DFT results

According to r2SCAN, Cl hopping between interstitial positions in Nb₄N₃ (I4/mmm) (on the way Cl takes a site of N and pushes that atom out, at the highest saddle for diffusion in three dimensions, Cl next to 4 Nb and 2 N, host Nb/N displaced off the lattice sites) has a Bader charge on Cl of -0.93 e and a Cl Bader volume of 14.2 Å^3.

At the r2SCAN on r2SCAN+rVV10 geometries level, a Cl atom (in Cl2MoO2; bonded to Mo; one of 2 alike) of reacted MoO2Cl2 (turned into BrCl2MoO2 (with Br from the slab, on Si)) on Br–Si(100)(2×1) with one Si–Br bond per dimer atom (coverage 0.85 per nm²) (remark: other products may be lower) shows a Bader atomic charge q(Cl) in the electronic ground state of -0.47 e and a spread of the Cl 2p3/2 initial-state shifts across like atoms (highest minus lowest) of 0.12 eV.

According to r2SCAN on r2SCAN+rVV10 geometries, a Cl atom (bonded to Sn, and to Hf of the surface) of intact adsorbed SnCl4 on HfO₂ (amorphous, 6.7 surface OH per nm²) (coverage 0.84 per nm²) (remark: one small patch, and a learned potential made the glass) has a Bader atomic charge q(Cl) in the electronic ground state of -0.64 e, a final-state Bader charge of Cl, including the core-hole charge of 0.04 e and a gain in QTAIM electron population of the adsorbate due to the core hole (exaggerates the charge transfer) of 0.18.